{"formula": "Ru", "sg": "P6_3/mmc", "case": "interstitial H paired with Mn substituting for Ru, cell with 96 lattice sites, defect–defect distance 3.55 Å, 2 bridging host atoms, H 6-fold coordinated to Ru", "xc": "DFT-r2SCAN", "remark": "the functionals find different magnetic states; this functional magnetizes the host in some of these cells, perhaps spuriously", "local magnetic moment on Mn [μ_B]": 3.21, "local magnetic moment on H [μ_B]": 0.00}
{"formula": "Mo3Al", "sg": "Pm-3n", "case": "Mn_Mo center", "xc": "RPBE on r2SCAN geometries", "local magnetic moment on Mn [μ_B]": 1.74}
{"formula": "RuAl", "sg": "Pm-3m", "case": "Mn-O pair (Mn on Al's site and interstitial O), CsCl type structure, 108-site supercell, 4.50 Å apart, sharing no host neighbours, O beside 2 Al and 3 Ru", "xc": "DFT-r2SCAN", "local magnetic moment on Mn [μ_B]": 3.06, "local magnetic moment on O [μ_B]": 0.00}
{"formula": "MoP", "sg": "P-6m2", "case": "vacancy-assisted Mn migration, on the Mo sublattice, in a pair with one Mo vacancy", "xc": "RPBE on r2SCAN geometries", "local magnetic moment on Mn in the transition state [μ_B]": 2.11}